Computed values

Formula & Space group & Case & Functional & Remark & Result \\
\hline
Ba2ZnS3 & Pnma & -0.8% biaxial strain in the (001) plane & optB88-vdW & - & m$_h$* (harmonic average over directions) 0.702 m₀ \\
ordered Sn$_{0.5}$Ge$_{0.5}$Se & Pm, monoclinic & ε_[010] = -0.75%, uniaxial & r²SCAN+rVV10 & - & m$_h$* (harmonic average over directions) 0.339 m₀; strain-induced change in total energy 0.224 meV atom⁻¹; uniaxial stress σ (positive in tension) -0.380 GPa \\
Sr$_4$PbSnS$_6$ & C2/m, monoclinic & - & LDA & - & m$_h$* (harmonic average over directions) 0.369 m₀ \\
TlYbO$_2$ & R$\bar{3}$m, rhombohedral & - & SCAN+rVV10 & 4f levels left out & m$_h$* (harmonic average over directions) 0.586 m₀ \\
Hf$_3$PtS$_6$Se$_2$ & C2/m, monoclinic & - & rev-vdW-DF2 & - & m$_h$* (harmonic average over directions) 0.295 m₀ \\
LaSc$_3$O$_6$ & Imm2, orthorhombic & biaxial ε$_∥$ = +1%, (010) plane & r2SCAN & - & m$_h$* (harmonic average over directions) 1.151 m₀; strain-induced change in total energy 2.411 meV atom⁻¹; direction-averaged in-plane stress σ$_{ip}$ (positive for tension) 3.311 GPa \\
ordered Mg$_{0.5}$Zn$_{0.5}$O & I$\bar{4}$2d, tetragonal & biaxial ε$_∥$ = -0.75%, (001) plane & LAK & doubtful & m$_h$* (harmonic average over directions) 1.068 m₀ \\
MgBeSi$_2$P$_4$ & I$\bar{4}$, tetragonal & - & GLLB-SC & - & m$_h$* (harmonic average over directions) 0.407 m₀ \\
Al3N2P & Cmc21 & - & r2SCAN & doubtful & m$_h$* (harmonic average over directions) 0.976 m₀ \\
chalcostibite CuSbS$_2$ & - & - & PBEsol & - & m$_h$* (harmonic average over directions) 2.348 m₀ \\
MgSnPSb & I2$_1$2$_1$2$_1$, orthorhombic & keeping the MgSnPAs lattice & LDA & - & m$_h$* (harmonic average over directions) 0.195 m₀ \\
BeCd$_2$SSe$_2$ & Imm2, orthorhombic & - & r2SCAN & - & m$_h$* (harmonic average over directions) 0.340 m₀; Voigt–Reuss–Hill shear modulus 21.71 GPa; isotropic Young's modulus in the Voigt–Reuss–Hill (VRH) scheme 58.44 GPa; ν (Hill average) 0.346; longitudinal wave velocity of the polycrystalline aggregate 4.289 km/s \\
β-V$_2$O$_5$ & P2$_1$/m, monoclinic & biaxial ε$_∥$ = +2%, (001) plane & vdW-DF-C09 & - & m$_h$* (harmonic average over directions) 2.187 m₀ \\
Ir$_2$As$_3$N & P2$_1$, monoclinic & - & BLYP & doubtful & m$_h$* (harmonic average over directions) 0.263 m₀ \\
XeC$_2$O$_4$F$_2$ & C2/m, monoclinic & biaxial ε$_∥$ = -4.5%, (100) plane & rMS-RPBEl & doubtful & m$_h$* (harmonic average over directions) 3.568 m₀ \\
Hg$_2$BiSbO$_6$ & R$\bar{3}$, rhombohedral & - & mBJ & - & m$_h$* (harmonic average over directions) 1.125 m₀; median ħω of optical transitions 6.987 eV \\
Pb$_6$STe$_5$ & C2/m, monoclinic & under biaxial strain of +2% in the (010) plane, other dimensions fixed & GLLB-SC & - & m$_h$* (harmonic average over directions) 0.197 m₀ \\
CaHgPH & P6$_3$mc, hexagonal & - & LDA & - & m$_h$* (harmonic average over directions) 0.358 m₀ \\
C$_7$H$_{10}$NO$_5$P & P$\bar{1}$, triclinic & at 2 GPa & N12 & - & m$_h$* (harmonic average over directions) 1.981 m₀ \\
SrCrO$_4$ & Pnma, orthorhombic & - & PBEsol & doubtful & m$_h$* (harmonic average over directions) 2.288 m₀ \\
ordered AlP$_{0.5}$As$_{0.5}$ & Pmn2$_1$, orthorhombic & ε_[010] = -2.4%, uniaxial & PBEsol & - & m$_h$* (harmonic average over directions) 0.374 m₀; strain-induced change in total energy 4.472 meV atom⁻¹; uniaxial stress σ (positive in tension) -2.702 GPa \\
SrO & Pm-3m & at 5 GPa & TASK & doubtful & m$_h$* (harmonic average over directions) 0.694 m₀ \\
Cu$_2$ZrTe$_3$ & Imm2, orthorhombic & - & r2SCAN & - & m$_h$* (harmonic average over directions) 0.454 m₀ \\
BiOF & R$\bar{3}$m, rhombohedral & +3% shear, axes [1$\bar{1}$00] and [0001] & PBEsol+D3 & - & m$_h$* (harmonic average over directions) 1.528 m₀; strain-induced change in total energy 1.761 meV atom⁻¹; tangential stress 1.248 GPa \\